When Cl substituting for Br (site 1 of 6) in RbGaBr6 in P1 (8.33% Cl) is calculated with HISS, the computed widest DOS gap near the Fermi level EF is 3.975 eV and the computed HOMO-LUMO gap is 3.975 eV.
We ran DFT-HSE06 on MgCdPbHgSe4 in I-4 and found that its heat of formation is -0.69 eV per atom.
When potassium-site sodium in K2SiP2 in Ibam (1 in 12) is calculated with v2-sregTM, the computed widest DOS gap near the Fermi level EF is 1.294 eV and the computed HOMO-LUMO gap is 1.294 eV.
When the Pd5CuIn4(110) surface in P4/mmm (6.8 Å film) is calculated with DFT-r2SCAN, the computed E_gap is 0.00 eV.
When cobalt-site gold (site 3 of 5) in Ru3Rh2Co5 in P3m1 (6.67% Au) is calculated with DFT-r2SCAN, the density of states within about 0.4 eV of the Fermi energy is 1.115 states/eV per atom, the spin polarisation in the vicinity of the Fermi level is -11.31 %, the M_tot per cell is 26.72 μB and the largest on-site spin moment is 2.049 μB.
We ran r2SCAN+rVV10 on zinc-site beryllium in spinel ZnGa2O4 (1 in 4) and found that its computed widest DOS gap near the Fermi level EF is 3.503 eV and its computed HOMO-LUMO gap is 3.503 eV.
When a neutral S-on-Mo antisite (next to 5 S and 1 Se) in TiMo3S7Se in Pm (24-atom cell) is calculated with rVV10, the density of states within about 0.4 eV of the Fermi energy is 0.467 states/eV per atom.
We ran DFT-HSE06 on CaMg2S3 in Immm and found that its computed widest DOS gap near the Fermi level EF is 4.144 eV and its computed HOMO-LUMO gap is 4.144 eV.